crystal  symmetry  theory  formation enthalpy [eV per atom]
Ba2SrLaO4  P2/m  DFT-r2SCAN  -2.90
Ca2Co2CP2  C2/m  DFT-r2SCAN  -0.68
Ba2Pt3ZnGa4  P-4m2  DFT-r2SCAN  -0.75
YScBr6  C2  r²SCAN+rVV10  -2.04
Fe(SeO4)Cl  P4/nmm  r²SCAN+U  -1.01
Fe2SbI8  Cm  r²SCAN+U+rVV10  -0.29
La2Rh3Al9  C2/c  DFT-r2SCAN  -0.83
C10H12CuN4O4  P21/c  r²SCAN+rVV10  -0.29
ZrFe6Sn6  P6/mmm  DFT-r2SCAN  -0.04
ZrIr4Sn6  I-42m  DFT-r2SCAN  -0.31
TiW6Cr  P4/mmm  DFT-r2SCAN  0.01
Li2GeF6  P321  DFT-r2SCAN  -2.96